DFT results

Compound; Symmetry; Case; Functional; Remark; Result
PtPS; P2_13; -; HSE06; -; average DOS within approximately ±0.4 eV of the Fermi level 0.404 states/eV per atom
YScCu; P4/nmm; neutral Cu-on-Sc antisite, 24-atom cell; r2SCAN; -; average DOS within approximately ±0.4 eV of the Fermi level 1.044 states/eV per atom
TiWMoAl; F-43m; neutral antisite Ti on the Al sublattice, 32-atom cell; r2SCAN; -; average DOS within approximately ±0.4 eV of the Fermi level 0.746 states/eV per atom
TiCo2Al3; P4/mmm; -; HSE06; -; average DOS within approximately ±0.4 eV of the Fermi level 0.348 states/eV per atom
OsTlOCl4; -; isolated sheet; PBEsol; -; average DOS within approximately ±0.4 eV of the Fermi level 0.487 states/eV per atom
Co3NiCu4; Fmm2; -; PBEsol; -; "average DOS within approximately ±0.4 eV of the Fermi level 1.039 states/eV per atom; spin polarization near the Fermi level -63.60 %; maximum local spin moment 1.609 μB; formation energy referenced to the Pmma phases of NiCu and CoCu 11.13 meV per atom"
TaSnSe2; P6_3/mmc; -; r2SCAN; doubtful; average DOS within approximately ±0.4 eV of the Fermi level 0.385 states/eV per atom
Sc5S6; C2/m; In-for-Sc substitution (site 3 of 3), 1 in 15; PBEsol; -; average DOS within approximately ±0.4 eV of the Fermi level 0.412 states/eV per atom
Mg4PdAg2; R-3m; Hg substituting for Ag, 1 in 8; mBEEF; -; average DOS within approximately ±0.4 eV of the Fermi level 0.309 states/eV per atom
cubic SrFeO3; -; -; r2SCAN; -; "average DOS within approximately ±0.4 eV of the Fermi level 0.162 states/eV per atom; spin polarization near the Fermi level 11.54 %; Hill shear modulus 104.3 GPa; polycrystalline Young's modulus (Hill) 255.8 GPa; elastic stiffness coefficient c11 271.2 GPa; elastic stiffness coefficient c12 98.22 GPa"
PdAuBi6; R-3; neutral antisite Au on the Pd sublattice, 32-atom cell; r²SCAN+SOC; -; average DOS within approximately ±0.4 eV of the Fermi level 0.514 states/eV per atom
Co7Pd; P-6m2; -; PBEsol; -; "average DOS within approximately ±0.4 eV of the Fermi level 0.916 states/eV per atom; spin polarization near the Fermi level -53.53 %; maximum local spin moment 1.708 μB"
Ga5N2P2Sb; Cm; -; MS-B86bl; -; average DOS within approximately ±0.4 eV of the Fermi level 0.155 states/eV per atom
SrCaRu2Ge2; P4mm; -; r2SCAN; -; average DOS within approximately ±0.4 eV of the Fermi level 0.394 states/eV per atom
W4Mo5; I4/mmm; Re-for-W substitution, 1 in 12; PBEsol; -; average DOS within approximately ±0.4 eV of the Fermi level 0.612 states/eV per atom
SrAuSi; P-6m2; -; HSE12s; doubtful; average DOS within approximately ±0.4 eV of the Fermi level 0.442 states/eV per atom